DFT results

DFT-r2SCAN gives Al5CrIr in No. 123 a CIE L* of 78, a CIELAB a* of 0.00, a b* coordinate in CIELAB colour space of 5 and a CIELAB chroma C* of 5.

DFT-r2SCAN predicts that Rh2CrSi in Cmcm has an E_f of -0.57 eV atom⁻¹.

DFT-r2SCAN gives ScCo2BC in Cmcm an interband ε_2 averaged over 800–2500 nm of 35.

DFT-r2SCAN gives CaCuF6 in No. 166 a ratio of absorption cross-section to particle volume for a small sphere suspended in water at wavelengths of 400 to 700 nm of 21 μm²/μm³ and a ratio of absorption cross-section to particle volume for a small sphere suspended in water at wavelengths of 700 to 1350 nm of 8.8 μm²/μm³.

r2SCAN+U predicts that Mn2O12S3 in No. 148 has a stiffness matrix element C11 of 86.0 GPa, a stiffness matrix element C12 of 14.8 GPa, a stiffness matrix element C13 of 29.3 GPa, a stiffness matrix element C33 of 75.9 GPa, a stiffness matrix element C44 of 40.6 GPa and a stiffness matrix element C14 of -3.6 GPa.

DFT-HSE06 gives Cu2La2O5 in No. 46 a calculated smallest direct band-gap energy E_g,dir of 2.15 eV.

r2SCAN+rVV10 predicts that C13H13NO5 in Pc has an occupation n_2p per C atom of 2.7, a VBM-referenced center of mass of the occupied C 2p partial DOS of -4.89 eV, an occupation n_1s per H atom of 0.6, a VBM-referenced center of mass of the occupied H 1s partial DOS of -5.67 eV, an occupation n_2p per O atom of 4.8 and a VBM-referenced center of mass of the occupied O 2p partial DOS of -3.18 eV.

DFT-HSE06 predicts that BiSb in No. 51 has a calculated band-gap energy (incl. SOC) of 0.00 eV.

DFT-r2SCAN predicts that SrCa2SbN in P4/mmm has an electron effective mass m* of 0.26 m0.

DFT-r2SCAN predicts that RbMgZnF6 in Imma has a Zn 3d partial density of states at the Fermi level per eV per Zn atom of 0.78 and a F 2p partial density of states at the Fermi level per eV per F atom of 0.37.

r2SCAN+rVV10 predicts that C28H26Si2 in No. 2 has an n-type DOS effective mass of 4.6 m0, an effective DOS N_c (T = 300 K) of 2.4e+20 per cm³, an energy separation to the next conduction band of 1.78 eV, an effective mass of a hole (m*_h) of 7.7 m0, a density of states effective mass of holes of 7.1 m0 and an effective valence band density of states (300 K) of 4.8e+20 per cm³.

r2SCAN+rVV10 gives BiSe5Y5 in No. 12 a N(E_F) including spin-orbit coupling of 0.31 per eV per atom.

DFT-HSE06 gives GaMoO4 in No. 109 a calculated E_g of 2.33 eV.

DFT-r2SCAN predicts that Ru2Sc3Sn in No. 123 has a reflectance trough wavelength of 420 nm and a reflectance at the dip of 45 %.

DFT-r2SCAN gives HO4SeTl in No. 11 an effective mass of electrons at an angle of 8° to [10−1] of 0.51 m0, a m_e*[010] of 0.65 m0 and an effective mass of electrons at an angle of 22° to [101] of 0.86 m0.

DFT-HSE06 predicts that CaF5Sc in No. 15 has a calculated E_g of 8.96 eV.

DFT-r2SCAN gives CoFeGa2Ir2Ti2 in No. 115 a max. atomic-sphere spin moment m_s of 1.44 μB.

DFT-r2SCAN gives F6Hg4O in No. 186 a ΔE_hull of 0.0 meV atom⁻¹, an atomization energy per atom of 2.31 eV atom⁻¹, a calculated density of 9.81 g/cm^3 and an E_form (SOC) of -1.387 eV atom⁻¹.

r2SCAN+rVV10 predicts that RaS2Tl2 in No. 166 has a V/N of 32.0 Å³ per atom.

r2SCAN+rVV10 gives K2Nb3Br9 in C2/m (remark: elastically unstable) a calculated density of 4.42 g/cm^3.

r2SCAN+U+rVV10 shifted to the HSE06 gap gives Cl6CoCsNi in No. 149 a static refractive index n(0) of 1.84, a high-frequency dielectric constant of 3.38, a n at 589 nm of 1.91, a long-wavelength Δn of 0.043, a birefringence value (Δn) at λ = 589 nm of 0.061 and a ν_d of 14.

DFT-r2SCAN gives CeCrGe3 in No. 194 an unscreened Drude ħω_p of 1.78 eV, a lowest bare plasma energy over all polarisations of 1.11 eV, a position of the lowest plasmon resonance of 15.82 eV, a percentage of solar radiation absorbed by an opaque slab of 46 %, a daylight transmittance of a 10 nm film of 19 % and a bandwidth of hyperbolic dispersion of 0.00 eV.

r2SCAN+rVV10 predicts that C11H14ClNOS in P21 has an n-type DOS effective mass of 3.1 m0, an effective DOS N_c (T = 300 K) of 1.4e+20 per cm³, an energy separation to the next conduction band of 0.00 eV, an effective mass of a hole (m*_h) of 18 m0, a density of states effective mass of holes of 11 m0 and an effective valence band density of states (300 K) of 9.7e+20 per cm³.

DFT-r2SCAN predicts that LaMgIn3 in I-4m2 has a bulk resistivity times mean free path along the axis where the product is largest of 23.3 ×10⁻¹⁶ Ω m².